Simulation summary

bare Ru(0001) surface, reaction Hf(MeCp)2Me(OMe) → Hf(MeCp)2(OMe)* + Me* (Hf(MeCp)2Me(OMe) = methoxo(methyl)bis(methylcyclopentadienyl)hafnium) at a full inhibitor layer of acetic acid (bound by AcOH → C2H3O2* + ½ H2; 7.6 per nm²), 1.57 nm² cell
functional: rev-vdW-DF2//r²SCAN+rVV10
remark: not checked against measurements; a surface atom is drawn up, over an unknown barrier; from a constrained structure, not a true saddle
transition-state energy relative to the separated reactants: 5.11 eV
activation barrier relative to the adsorbed state: 5.60 eV
transition-state energy difference between the inhibited and uninhibited surfaces (inhibited − uninhibited, each at its best site): 6.31 eV

InGaZnO4 (amorphous), O atom (bonded to 1 In, 1 Ga and 1 Zn; 3.65 Å from the defect) at an O vacancy holding one H (charge +1; as H on metal; the missing O was bonded to 2 Ga and 2 Zn; nearest metals Zn at 1.7 Å, Ga at 1.7 Å, Ga at 2.3 Å, Zn at 2.6 Å and Zn at 3.6 Å)
functional: HSE06 on r²SCAN geometries
remark: such values missed their lab check; a learned potential made the glass
¹⁷O quadrupole coupling constant (C_Q): 5.10 MHz

polar orthorhombic O2Zr, Li_i
functional: HSE06
remark: the carriers may be the host's own; a lower state may be missing; a further charge may be stable; this method missed its lab check
maximum stable charge state, q_max: 1 e
lowest charge state that is stable: 0.00 e

(101) face of alpha-cristobalite SiO2 carrying 4.9 hydroxyls per square nanometre as single silanols, C atom (in C7H13HfN2; bonded to 3 H and N; one of 2 alike) of the adsorbed product of the step O-Hf(C5H5)(NMe2)2* + NH3 → O-Hf(C5H5)(NH2)(NMe2)* + HNMe2 (earlier: HfCp(NMe2)3 binds at O-H and loses NMe2 as HNMe2), coverage 0.61 per nm²
functional: PBEsol ΔSCF on r²SCAN+rVV10 geometries
remark: not checked against measurements; the product may have lower forms
carbon 1s binding energy relative to that of C bonded to 3 H and one N in cyclopentadienyl tris(dimethylamino)hafnium vapour: 0.43 eV

hydroxylated β-Ga2O3(010), with 5.8 terminal OH and 5.8 bridging OH per nm², reaction OH* + EtSH → SEt* + H2O (surface group's replacement), 1.37 nm² cell
functional: r²SCAN+rVV10
Ga-S bond length of the newly formed bond in the product: 2.29 Å

octafluorocyclobutane adsorbed on bare Ti(0001), coverage 0.84 per nm², reacted: split into 6 × F (on Ti) and C4F2 (on Ti), 6 C-F bonds opened
functional: r²SCAN+rVV10
remark: this method missed its lab check; the slab's magnetism is unchecked; the slab's magnetism is probably much exaggerated; other products may be lower
ΔE_ads, reactive, from the gas phase (exothermic < 0): -21.23 eV

beta-N4Si3, Ti_Si, net spin 1 μB at charge -1 and 2 μB at charge -2
functional: HISS
remark: such barriers missed their lab check, and real ones can be far lower
classical e⁻ capture barrier (CCD curve crossing, q_initial = -1): 0.00 eV
Marcus barrier for conduction-band electron capture by the -1 charge state: 0.00 eV

bare AlN(10-10), ordered monolayer of the thiol C12H26S (R-SH → RS* + H*, R = dodecyl, H* on a surface anion)
functional: BEEF-vdW on rev-vdW-DF2 geometries
remark: not checked against measurements; a small difference, which magnifies errors
ΔE_rxn per additional molecule for a coverage change from 2.59 to 3.24 nm⁻² (exothermic if negative): -4.0 eV
ΔE_rxn per additional molecule for a coverage change from 3.24 to 4.32 nm⁻² (exothermic if negative): -2.8 eV

gaseous Mo(CF3)Cl5⁻, doublet, anion of: pentachloro(trifluoromethyl)molybdenum
functional: ωB97X-D3(BJ)
maximum bond angle θ(Cl-Mo-Cl): 172 degrees

diamond cubic Si (Fd-3m), Sb on Si's site next to interstitial C, charge +2, spin 1/2, about Cs symmetry, nucleus: C with 3 Si at 1.77 to 1.85 Å, part of the defect and with the most spin
functional: DD-PBE0 on HSE06 geometries
A_iso(¹³C): 34.2 MHz
anisotropic ¹³C HFC A_aniso (A∥ = A_iso + 2A_aniso): 36.0 MHz
Voronoi spin population of the atom: 0.397 electrons

gas-phase electron-impact dissociative ionization MoCl3I + e⁻ → I⁺ + MoCl3 + 2e⁻
functional: ωB97M-V//ωB97X-D3(BJ)
remark: not checked against measurements; includes a large, rough spin-orbit shift
thermochemical reaction threshold ΔE(0 K): 12.24 eV

acetic acid adsorbed on amorphous HfO2 with 6.7 F per nm², coverage 0.84 per nm², intact
functional: r²SCAN+rVV10
remark: one small patch, and a learned potential made the glass; the surface is metastable, as it has a lower form; at best metastable, as a reacted form is lower in r2SCAN+rVV10; a bond of the surface opens
E_def(surface): 0.46 eV
adsorbate strain energy (distortion/interaction analysis): 0.16 eV
adsorbate-surface interaction energy relative to the deformed fragments: -2.28 eV
nonlocal dispersion contribution to the adsorption energy: -0.20 eV

reaction C2H5Br(g) + e⁻ → CH2Br⁻(g) + CH3(g), parent molecule: bromoethane
functional: ωB97M-V//ωB97X-D3(BJ)
remark: not checked against measurements
thermochemical reaction threshold ΔE(0 K): 2.94 eV

Mo(PF3)4 on Mo(110)
functional: rev-vdW-DF2
net QTAIM charge on the adsorbate: -1.26 e
work function change upon adsorption at one adsorbate per 1.75 nm²: 0.56 eV
highest-frequency harmonic mode of the adsorbate: 840 1/cm

a-Al2O3 (7.2 F/nm²), surface O atom (bonded to 2 Al; 2.3 Å below the adsorbate-free surface's top heavy atom) beside reacted InMe3 (split into C2H6In (on F) and CH3 (on Al)), coverage 0.90 per nm²
functional: PBEsol ΔSCF on r²SCAN+rVV10 geometries
remark: its lab check passed, but had no case like this; one small patch, and a learned potential made the glass; the surface is metastable, as it has a lower form; other products may be lower
binding energy Eb of the oxygen 1s level with respect to the vacuum level of the surface without adsorbates (calibrated to one measured line): 536.11 eV
O 1s core-level shift with respect to the substrate line: -1.63 eV

C (Fd-3m), interstitial H, net spin 0 μB at charge +1 and 1 μB at charge 0
functional: HSE06
remark: such values missed their lab check
reorganisation energy λ for q = +1, starting at the q = 0 equilibrium geometry: 0.24 eV
Huang-Rhys parameter for charge state +1, from the relaxed geometry of charge state 0: 3.3
ħΩ (charge +1, +1/0 configuration coordinate): 73 meV
reorganisation energy λ for q = 0, starting at the q = +1 equilibrium geometry: 1.22 eV
Huang-Rhys parameter for charge state 0, from the relaxed geometry of charge state +1: 10
ħΩ (charge 0, +1/0 configuration coordinate): 116 meV

oxygen vacancy with incorporated hydrogen near the interface between amorphous HfO2 and the amorphous InGaZnO4 beneath it, 1.1 Å into the amorphous HfO2 from interface 1
functional: r2SCAN
remark: one site in one model; one charge is only metastable; the passivant doesn't stay bonded at the defect; a nearby site is lower; a lower state of another sort isn't counted; includes a wider rearrangement of the stack; the same calculation in HSE06 missed its lab check
defect level (+3/+1) above EV of a-InGaZnO4: 2.59 eV

O at an interstitial site in amorphous In-Ga oxide (In:Ga = 3:1 at. ratio), at a site where it rests at charge 0 as a peroxide ion, with O bonded to In at 2.13 Å, In at 2.32 Å, In at 2.38 Å, and O bonded to In at 2.14 Å, In at 2.15 Å, Fermi level at the conduction band minimum, against ½O2
functional: HSE06 (relaxed in HSE06)
remark: a learned potential made the glass; not checked against measurements, and a related check on crystals missed; one site in one model; includes a lasting rearrangement of the glass
charged-state formation energy (q = -1): 0.55 eV
charged-state formation energy (q = -2): -0.57 eV

the gas-phase abstraction MoBr4 + CH3 → MoBr3 + CH3Br
functional: PBE0-D3(BJ)//ωB97X-D3(BJ)
remark: the same calculation in ωB97M-V missed its lab check on transition metals' reaction enthalpies
heat of reaction ΔH at 298 K: -11.5 kJ/mol

gaseous N,N'-dimethyl-2,4-pentanediimine (enamine) (Hnacnac), C atom (bonded to 3 H and N; C-N 1.45 Å), isolated molecule
functional: r²SCAN+rVV10
shortest C-H bond distance: 1.09 Å
longest C–H bond: 1.10 Å

gaseous CuCl(CNMe), name: chloro(methyl isocyanide)copper
functional: ωB97M-V//ωB97X-D3(BJ)
C 2p weight in the excess-electron MO of the relaxed anion: 66 %
N 2p weight in the excess-electron MO of the relaxed anion: 11 %
Cu 3d weight in the excess-electron MO of the relaxed anion: 5 %
excess-electron orbital weight outside the occupied free-atom shells (relaxed anion): 7 %
RMS radius of the excess-electron orbital in the relaxed anion: 2.0 Å

wurtzite-structure GaN with 8.33% of its cation sites occupied by B, (0001) film at -3% biaxial strain, one quasi-random Ga44B4N48 cell
functional: PBEsol
remark: not checked against measurements
static relative permittivity εr normal to c at constant strain: 9.44
clamped static relative permittivity along the c axis: 11.25

CH3 on acac-precovered Rh(111) (1.3 acac/nm²), 1.57 nm² cell, acac: acetylacetonate
functional: r²SCAN+rVV10//rev-vdW-DF2
remark: the same calculation in rev-vdW-DF2 missed its lab check on clean surfaces; the slab's lower magnetic state isn't used; the clean surface's cell may differ in width
ΔΔE_ads vs. clean surface (positive = weaker binding): 0.08 eV

the gas-phase dissociation IrCp⁻ → Ir + Cp⁻
functional: ωB97M-V//ωB97X-D3(BJ)
remark: not checked against measurements; includes a large, rough spin-orbit shift
dissociation energy D_0: 2.20 eV